First-principles data

Task: estimate the r2SCAN+rVV10 result for the TiS2/monolayer ZrS2 contact.
Answer: ideal work of separation (unrelaxed) 0.245 J/m², sheet-to-surface distance 3.255 Å, contact work function 5.992 eV and vacuum-level shift ΔE_vac upon sheet adsorption -0.059 eV

Task: estimate the r2SCAN result for YGa in contact with BAs(110).
Answer: interfacial energy -0.93 J/m²

Q: What does r2SCAN+rVV10 give for orthorhombic CuTe(001) grown on 4H SiC(10-10) (remark: this method failed a lab check: work of separation)?
A: The interfacial work of separation is 0.63 J/m².

Q: What does r2SCAN+rVV10 give for wurtzite-type ZnO(10−10) covered by Pd(001) (remark: this method failed a lab check: a work of adhesion's change between two substrates)?
A: The interfacial work of separation is 1.92 J/m², the adhesion work (no more than twice the surface energy of the metal) is 1.92 J/m² and the equilibrium contact angle is 95 degrees.

Task: estimate the r2SCAN with hybrid band edges result for amorphous Zr0.6Nd0.4O1.8 on GaN (remark: a learned potential made the glass; 4f levels left out).
Answer: hole tunneling barrier 0.927 eV

Task: estimate the r2SCAN+rVV10 result for δ-Ni2Si(001) grown on monoclinic Pt3Si(11-1).
Answer: interfacial work of separation 3.65 J/m², d_min (film–substrate) 2.21 Å and ΔΦ (Ni2Si relative to Pt3Si) -0.63 eV

Q: What does HSE06 with spin–orbit coupling give for the InP/In0.375Al0.125Ga0.5As interface on a (001) InP substrate?
A: The conduction band discontinuity ΔEc (positive if higher in In0.375Al0.125Ga0.5As) is -0.112 eV, the valence band discontinuity ΔEv (positive if higher in InP) is -0.429 eV, the calculated energy gap of InP is 1.384 eV and the calculated energy gap of In0.375Al0.125Ga0.5As is 0.843 eV.

Task: estimate the r2SCAN with HSE06 band edges result for Mo3Si in contact with Si(100), with interfacial N (remark: this method failed its lab check).
Answer: n-type Schottky barrier 0.55 eV and p-type Schottky barrier 0.57 eV